DFT results

r²SCAN+rVV10 predicts that Ba2AsCl (R-3m) has a pressure dependence of the mean index of refraction d⟨n⟩/dP of 41.41 10⁻³ per GPa, a largest stress-optical coefficient of 35.1 per TPa, a maximum M2 (longitudinal acoustic mode) of 143.58 10⁻¹⁵ s³/kg and a max. Brillouin FOM (n⁷p²/ρv) of 1503 10⁻⁹ m² s/kg.
r²SCAN predicts that AgBi2O4Rb (P-3m1) has a total magnetic moment per atom of 0.0 μ_B/atom.
r²SCAN gives Al2CaO6Th (P21/m) a density ρ of 6.67 g cm⁻³ and a cohesive energy (E_coh) of 6.78 eV per atom.
HSE06 with spin-orbit coupling gives ordered Bi2Te2.5S0.5 (P-6m2) a HSE06 spin-splitting energy ΔE at the CBM of 14 meV, a HSE06+SOC band gap of 0.42 eV, a valence-band-edge spin splitting calculated with HSE06 of 22 meV, a Rashba spin-orbit coupling parameter at the bottom of the conduction band in HSE06 of 0.00 eV Å, a HSE06+SOC band gap indirectness (E_dir − Eg) of 0.01 eV and a valley splitting Δv of the valence band edge at the HSE06 level of 0.000 meV.
PBEsol, for one domain at 0 K predicts that Al2ILiSe3 (Cm) has an absolute c-axis piezoelectric strain coefficient d33 of 0.8 pC/N.
HSE predicts that Li2Sn2Te3 (R-3m) has a calculated Eg^dir of 0.99 eV.
r²SCAN+rVV10 gives AlClS (Pmn21) an E_form of -1.5 eV per atom.
r²SCAN predicts that Cu3SiSr (P4/nmm) has a calculated band gap of 0.0 eV.
the Bethe-Salpeter equation (on r²SCAN's bands) predicts that AgNO3 (R3c) has a BSE-calculated electron–hole binding energy of the lowest-lying spin-singlet exciton of 1.500 eV, an energy offset ΔE of the lowest optically bright exciton from the lowest singlet state of 474 meV, a splitting between the lowest singlet and the first non-dark singlet of 474 meV, a total oscillator strength f_tot of the first bright exciton of 0.14 per nm³, a polarization-maximized oscillator strength of the lowest bright excitonic transition of 0.2 per nm³ and an energy of the lowest singlet exciton relative to the lowest triplet of 326.3 meV.
vdW-DF-cx predicts that ISSc (Pmmn) has an E_form of -1.7 eV per atom.
HSE gives KAsO2 (Pbcm) a calculated Eg^dir of 5.16 eV.
r²SCAN predicts that NaLi2S (P-3m1) has a total magnetic moment per atom of 0.0 μ_B/atom.
linear response in PBEsol gives CuSb3 (R-3m) a dimensionless e-ph coupling constant of 0.80.
r²SCAN predicts that BaCa3N4Ti (I41/a) has an E_form of -1.3 eV per atom.
r²SCAN+rVV10 gives TaSeI (P63mc) an E_form of -0.6 eV per atom.
r²SCAN gives O4TiW (C2/m) a minimum principal-axis plasma energy ħω_p,min of 1.53 eV.